First-principles data

According to r²SCAN+rVV10, the etch step *MoO2F + *F → MoO2F2(g) (the Mo is an adatom, and takes F from the terrace) on Mo(110) with its terrace covered by 8.0 F per nm² (lateral cell area of 1.12 nm²) has a ΔZPE of reaction with the products at infinite separation of 0.02 eV. According to ωB97M-V/SMD//B3LYP-D4, the third transition state in the aqueous cleavage of the Si-O bond of Si(OSiH3)(OH)F-OSiH3 (a cluster model of SiO2) by water (helped by H3PO4) (3 further explicit waters, etchant at 1 mol/L, associative path; at this point: H transfer) has a Si-O Wiberg bond order (bond to the leaving group) of 0.43, a partial charge on the central Si from IAO population analysis of 1.92 e and an IAO charge on the leaving O of -0.91 e. According to DFT-r2SCAN, Zn on Hf's site in HfSiO4 (I41/amd) (charge -2, atom: Si with 4 O at 1.60 to 1.64 Å, 3.0 Å from the defect) has a ground-state Bader charge of Si of 3.22 e and a defect-induced change in the Bader charge on silicon of 0.01 e. According to r²SCAN + T-matrix and Boltzmann transport, a phosphorus interstitial (P_i) in zinc-blende Ge0.5Si0.5 (modeled as ordered, q = +1 defects at 1E20/cm³, no phonon scattering by electrons or holes) (remark: this method missed its lab check on dopants that give free carriers; the real, disordered material conducts heat much less well; rough, as an atom is too loosely held to be harmonic) has a lattice thermal conductivity κL at room temperature with the defect modeled as a massless force-constant perturbation of 47.6 W m-1 K-1. According to r²SCAN+rVV10, the reaction Si-N + H2O → Si-OH + H-N of one molecule with one Si-N bond in Si36N22C28H54 model of a-SiCN:H at 39 at% H (one 1.75 Å Si-N bond singled out for a low TS, attacked Si center bearing 1 H and 3 N, outgoing N attached to 3 Si with its other bonds 113° and 122° from the one that breaks) (remark: this method missed its lab check on reaction energies; the glass is a bond-switching model) has a reaction energy relative to the gas-phase molecule and the pristine glass (negative = exothermic) of -0.22 eV. At the DD-RSH-CAM level, magnesium on the germanium site (Mg_Ge) in alpha-quartz germanium oxide (remark: the carriers may be the host's own; a charge may not be stable; the host's gap may be too wide) shows a (3+/4+) defect level above the top of the valence band of 2.06 eV and a (3+/4+) defect level below the bottom of the conduction band of 6.61 eV. According to scalar-relativistic LDA, an isolated neutral He–Bi atom pair (lowest electronic state found, relative to the separated-atom limit) (remark: not checked against measurements; lacks spin-orbit coupling, which matters here) has a two-body interaction energy at 3.25 Å separation of 0.000 eV. According to DFT-r2SCAN, S_i diffusion in monoclinic hafnium dioxide (P21/c, no. 14) (path: the lowest for long-range travel within one plane, charge +2) (remark: a rival form or path lies close; not checked against measurements) has a migration volume ΔVm = ∂Em/∂P of 11.1 Å3, a dE_m/dε for in-plane biaxial strain, (001) plane (ε > 0 in tension) of 88 meV/% and a slope of the hopping barrier versus tensile strain for uniaxial loading along [100] of -62 meV/%. According to CCSD(T)//PBE0-D3(BJ), the gas-phase reaction GeHBr3 → GeBr3 + H has a bond dissociation enthalpy (BDE) at 298 K of 322.5 kJ mol⁻¹. At the ωB97M-V/SMD//B3LYP-D4 level, the aqueous cleavage of the Ge-Ge bond of GeH(GeH3)(SiH3)-GeH3 (a cluster model of SiGe) by water (3 further explicit waters, in pure water, an alternative to the lowest path found, direct path with no adduct) (remark: this method missed its lab check; rough, as a constrained structure stands in for a saddle; ωB97M-V's barriers for Ge and SiGe are far above those from measured etch rates) shows a Gibbs energy of activation at 25 °C taken as the largest increase from the reactants or any preceding minimum of 178.0 kJ mol⁻¹. According to r²SCAN+rVV10//rev-vdW-DF2, the surface reaction CH2OH_ads → HCHO_ads + H_ads on single-crystal Ru(10-11) (remark: not checked against measurements) has an energy of reaction with all species adsorbed separately of -0.93 eV. At the RPBE-D3//r²SCAN+rVV10 level, SiH2(NHtBu)2 adsorbed on bare rutile SnO2(110) (molecular adsorption, coverage 0.58 nm⁻²) (remark: not checked against measurements; depends on the slab's thickness; at best metastable, as a reacted form is lower in r2SCAN+rVV10) shows an adsorbate binding energy Eb (more negative = stronger binding) of -1.97 eV. At the optB88-vdW//rev-vdW-DF2 level, Al(acac)I2 adspecies on the (110) surface of Al/Rh-terminated RhAl (acac: acetylacetonate) (remark: the same calculation in rev-vdW-DF2 missed its lab check on binding energies; an adsorbate has partly split; some starts fell apart, so it may be short-lived) shows a harmonic Gibbs free energy of adsorption at 10 Pa and 200 °C of -1.57 eV, a harmonic Gibbs free energy of adsorption at 10 Pa and 300 °C of -1.29 eV and a harmonic Gibbs free energy of adsorption at 10 Pa and 400 °C of -1.01 eV. At the harmonic transition-state theory on RPBE//rev-vdW-DF2 level, B–O bond cleavage in adsorbed BO, leaving B* and O*, on CoSi2(111) with Si termination (remark: only an estimate, as no saddle converged) shows a log10 of the rate constant of the forward reaction in s⁻¹ at 200 °C of -10.2, a log10 of the rate constant of the forward reaction in s⁻¹ at 300 °C of -6.5, a log10 of the rate constant of the forward reaction in s⁻¹ at 400 °C of -3.9 and a log₁₀(k_−1/s⁻¹), reverse step, per site with θ = 1 for each reacting adsorbate, T = 300 °C of 8.2. According to r²SCAN+rVV10, Ca+Si co-substituted Al0.67Sc0.33N in the zinc blende structure (cation site fractions: Ca 4.17%, Si 4.17%) (fully relaxed Al28Sc16Si2Ca2N48 supercell, one special quasi-random structure) (remark: not checked against measurements) has an a-axis lattice constant of 4.555 Å. According to DD-PBE0, a peroxy linkage formed by self-trapped holes (charge state +2) in an amorphous oxide of In and Zn in the atomic ratio 2:1 (on atoms within a few Å of an O site at the top of the valence band, originally bonded to Zn at 1.91 Å, Zn at 2.13 Å, In at 2.14 Å, In at 2.18 Å) (remark: a learned potential made the glass; not checked against measurements, and a related check on crystals missed; a single hole may be bound too weakly; one site in one model; includes a lasting rearrangement of the glass) has a correlation energy U of -0.87 eV.